Computed values

Crystal & Functional & Remark & Result \\
\hline
rhombohedral Cr2O3(0001)/rhombohedral Al2O3(0001) interface & r2SCAN+rVV10 & - & interface separation energy 4.31 J/m2; d_min (film–substrate) 1.96 Å; interfacial dipole -0.478 eV \\
litharge-structured SnO(001) with a Bi(0001) overlayer & r2SCAN+rVV10 & this method failed a lab check: a work of adhesion's change between two substrates & work of interfacial separation per unit area 0.350 J/m2; W_adh (upper limit 2 × metal surface energy) 0.346 J/m2; contact angle 83.6 deg \\
hexagonal Be(10-10)/tetragonal Si3Ge(112) [diamond structure (110)] interface, fit 3 & r2SCAN+rVV10 & this method failed a lab check: work of separation & interface separation energy 2.20 J/m2 \\
hexagonal Pt2B(0001)/tetragonal CsN3(100) interface & r2SCAN+rVV10 & this method failed a lab check: work of separation & interface separation energy 0.698 J/m2 \\
orthorhombic Ga(001)/rhombohedral Bi2GeTe4(0001) interface & r2SCAN+rVV10 & this method failed a lab check: work of separation & interface separation energy 0.535 J/m2 \\
cubic Al(110)/cubic ZnS(110) interface & r2SCAN+rVV10 & this method failed a lab check: work of separation & interface separation energy 0.652 J/m2 \\
cubic Ag(110)/cubic Bi12GeO20(110) interface & r2SCAN+rVV10 & this method failed a lab check: work of separation & interface separation energy 0.772 J/m2 \\
P3121 Te(10-10) on I222 Ag2BaSnSe4(001) & r2SCAN+rVV10 & - & interface separation energy 0.248 J/m2; d_min (film–substrate) 3.10 Å; interfacial dipole -0.0930 eV \\